DFT results

With DFT (r2SCAN), we obtain for HfTiC2 in R-3m (face: (0 0 1)) an E$_{surf}$ of the energetically most favourable (001) termination of 2.93 J/m2 and a WF of the (001) termination with the lowest surface energy of 4.56 eV. Calculations on CaAlSiN3 in P21 with hybrid DFT (HSE06) yield a net magnetization of 0.00 Bohr magnetons per atom. Calculations on Mg$_{26}$CdSe$_{27}$ in Fm$\bar{3}$m, cubic with B3LYP yield a net magnetization of 0.00 Bohr magnetons per atom. Calculations on a neutral Mg-site vacancy in ordered MgSe$_{0.75}$S$_{0.25}$ in R3m, rhombohedral (Mg-rich growth conditions) with r²SCAN+rVV10 yield an E$_{form}$ of 5.75 eV. With DFT (r2SCAN), we obtain for the (510) surface of Pd$_3$Pb$_2$As in Cmc2$_1$, orthorhombic a specific surface energy of 0.75 J/m2. With hybrid DFT (HSE06), we obtain for AgGaSeS in Cc, monoclinic a heat of formation of -0.61 eV/atom. With DFT (r2SCAN), we obtain for the (01$\bar{1}$2) surface of PbZnIn$_2$O$_6$ in R3, rhombohedral a specific surface energy of 1.20 J/m2. With DFT (r2SCAN), we obtain for ZnPdPt$_2$O$_6$ in Cmmm, orthorhombic a shear modulus G of 60 GPa and a Young's modulus of 165 GPa. With optB86b-vdW, we obtain for Ta$_2$Se in P4/nmm, tetragonal a net magnetization of 0.00 Bohr magnetons per atom. With HSE06+D3, we obtain for DyBiSe$_3$ in R3m, rhombohedral (remark: 4f levels left out) a computed electronic band gap of 1.43 eV. With DFT (r2SCAN), we obtain for the (01$\bar{1}$5) surface of Sc$_2$AuZn$_{16}$ in R3m, rhombohedral a specific surface energy of 1.21 J/m2. With DFT (r2SCAN), we obtain for Pr$_2$CuS in Cmcm, orthorhombic (remark: 4f moments left out) a net magnetization of 0.00 Bohr magnetons per atom. Calculations on the (010) surface of Sc$_2$ZrCo in Pnma, orthorhombic with RPBE yield a DFT-RPBE adsorption energy E$_{ads}$ of O of -3.16 eV. Calculations on the (010) surface of Tl$_2$Cu$_2$SnTe$_4$ in Fmm2, orthorhombic with r²SCAN+rVV10 yield a specific surface energy of 0.33 J/m2. Calculations on ZnSn(BO$_3$)$_2$ in R$\bar{3}$, rhombohedral with hybrid DFT (HSE06) yield a computed electronic band gap of 5.22 eV. Calculations on the (100) surface of La$_{32}$SiN$_{31}$ in Pm$\bar{3}$m, cubic with DFT (r2SCAN) yield a specific surface energy of 0.57 J/m2. Calculations on Sr$_3$Ag$_2$In$_3$ in Cmcm, orthorhombic with DFT (r2SCAN) yield an atomic volume of 29.6 A^3/atom. With HSEsol, we obtain for TlSr$_8$Cu$_{15}$O$_{16}$ in C2/m, monoclinic a net magnetization of 0.00 Bohr magnetons per atom. With r²SCAN+rVV10, we obtain for ScMn2Ga5 in I4/mmm a largest atom-resolved magnetic moment of 3.33 μB, a magnetic polarization J of 0.00 T, an absolute DOS spin polarization at E$_F$ of 0.00 % and a magnetic energy difference ΔE = E$_{other}$ − E$_{FM}$ (lowest-energy other order) of -12 meV per magnetic atom. Calculations on the (112) surface of NbNiSi in Pnma, orthorhombic (nonmagnetic calculation) with DFT (r2SCAN) yield a work function of 4.59 eV. With DFT (r2SCAN), we obtain for WIr$_2$ in Cmcm, orthorhombic a density of 21.53 g/cm3, an E$_{compound}$ − E$_{competing}$ phases of 23 meV/atom, a cohesive energy (E$_{coh}$) of 7.75 eV/atom and a Fermi-level density of states of 0.59 per eV per atom. With DFT (r2SCAN), we obtain for the (100) surface of half-Heusler LaPdBi (remark: may be polar) a specific surface energy of 0.85 J/m2. With DFT (r2SCAN), we obtain for an interstitial F atom in WCo$_7$ in P$\bar{6}$m2, hexagonal a binding energy of a single interstitial F atom of -0.66 eV, an effective volume of one added fluorine atom of 17.7 Å^3 and a difference in total cell magnetic moment (with minus without one interstitial F atom) of 4.51 μB. Calculations on Fe5Ir7 in Cmmm with DFT (r2SCAN) yield a shear modulus G of 135 GPa and a Young's modulus of 347 GPa. Calculations on BiAlTeO$_6$ in P$\bar{3}$1c, trigonal with r²SCAN+rVV10 (remark: no self-trapped carrier was found) yield a STH binding energy of 0.00 eV. Calculations on the (013) surface of TiW$_3$ in Immm, orthorhombic with DFT (r2SCAN) yield a specific surface energy of 3.45 J/m2. With DFT (r2SCAN), we obtain for the (110) surface of monoclinic digallium trisulfide in Cc, monoclinic (remark: may be polar) a specific surface energy of 0.52 J/m2. With DFT (r2SCAN), we obtain for the (110) surface of GdPd$_3$ in Pm$\bar{3}$m, cubic a work function of 3.95 eV. Calculations on In$_2$SiS$_4$ in C2/m, monoclinic with hybrid DFT (HSE06) yield a computed smallest direct band-gap energy E$_g$,dir of 1.00 eV. Calculations on the (013) surface of Nd2S3 in Pnma with band alignment (HSE06, as a correction to r²SCAN+rVV10) (remark: about 1.7 eV more on a face of like energy) yield an E(O₂/H₂O) − E$_V$ (HSE06, pH 7) of -0.09 eV. Calculations on ErNiIn in P-62m with DFT (r2SCAN) yield a shear modulus G of 34 GPa and a Young's modulus of 92 GPa. Calculations on Hf$_{16}$Al$_{24}$C$_{33}$ in P3m1, trigonal (nonmagnetic calculation) with DFT (r2SCAN) yield an atomic volume of 11.7 A^3/atom.